PBEsol gives the (11-20) surface of Al2GaNi4Y (R-3m, #166) (d_slab = 4.0 Å) a WF of 4.4 eV.
PBEsol gives Mo4NiRh3Ti8 (Pm-3m, #221) a cell volume per atom of 14 Å^3/atom.
SevenNet-l3i5 (machine-learned potential) predicts that substitutional copper on the silicon site in GaPtSi (F-43m, #216) (on 1 of 8 sublattice sites) has a substitutional energy of 0.2 eV.
SCAN+rVV10 gives IrPd2Zn5 (I4/mmm) an average DOS within approximately ±0.2 eV of the Fermi level of 0.253 states/eV per atom.
r2SCAN gives neutral palladium on the gold site in Au2CuPd5 (I4/mmm, #139) (32-atom supercell) a mean outward relaxation of the nearest neighbours around the defect of -0.019 angstrom and a maximum host-atom displacement of 0.025 angstrom.
LDA gives the (101) surface of PdSr2 (I4/mcm, #140) (d_slab = 10.1 Å) a WF of 1.7 eV.
PBEsol gives GaMn2Mo (P4/mmm, #123) a formation energy of -0.1 eV/atom.
HSE06 gives MgS5Te3Zn7 (Cm, #8) a computed largest eigenvalue gap in the neighborhood of the Fermi level of 1.934 eV and a computed ε(lowest unoccupied) − ε(highest occupied) of 1.934 eV.
PBEsol gives the (010) surface of hafnium germanate (Cmmm, #65) (d_slab = 13.3 Å) a CBM depth below vacuum of 6.0 eV.
rVV10 gives substitutional arsenic on the selenium site (site 3 of 4) in Hf2Se8SnZr (P2/m, #10) (on 1 of 16 sublattice sites) an average DOS within approximately ±0.4 eV of the Fermi level of 0.275 states/eV per atom.
LDA predicts that Ge substituting for P (site 4 of 8) in Ga5Al3P8 (Cm) (1 in 16) (remark: doubtful: the moment doesn't fit the electron count, so bands are partly filled on this k-mesh) has a total spin magnetic moment of the cell of 0.548 Bohr magnetons and a largest local spin magnetic moment μ_spin of 0.192 Bohr magnetons.
HSE06 gives the (100) surface of Ca2MgPd2 (Immm, #71) (d_slab = 10.8 Å) (remark: doubtful: it includes the strain energy of another functional's geometry) a surface energy per unit area of 0.9 J/m².
PET-MAD-S 1.6 (machine-learned potential) predicts that Ga2GeTe (I-42d, #122) has a formation energy of -0.2 eV/atom.
MACE-MPA-0 (machine-learned potential) predicts that substitutional indium on the tin site in Cd3MgO8Sn2 (Imm2, #44) (on 1 of 4 sublattice sites) has a substitutional energy of 1.1 eV.
LDA gives the (10-10) surface of CdCl6Sn (R-3, #148) (d_slab = 9.0 Å) a VBM depth below vacuum of 7.6 eV.
r2SCAN gives substitutional gallium on the tantalum site (site 2 of 2) in 4Hb-tantalum(IV) selenide (P63/mmc, #194) (on 1 of 12 sublattice sites) an average DOS within approximately ±0.4 eV of the Fermi level of 0.512 states/eV per atom.